Calculated properties

Within r2SCAN with a full core hole, an O atom (neighbours Ga at 1.83 Å (which has 4 O), Zn at 1.98 Å (5 O), In at 2.04 Å (5 O)) in amorphous InGaZnO4 (defect-free, quenched sample 3, 1 eV broadening, energy scale calibrated to ZnO's measured peak) (remark: not checked against measurements; a learned potential made the glass) is found to have a σ_peak (O K-edge absorption, 1st of 4 peaks) of 0.83 Mb, a cross section at the 2nd of 4 maxima in the O K-edge NEXAFS of 0.86 Mb, a peak absorption cross section σ_peak at the oxygen K edge (3rd peak out of 4) of 0.83 Mb and an O K-edge NEXAFS peak height (absolute cross section, 4th of 4 peaks) of 0.33 Mb.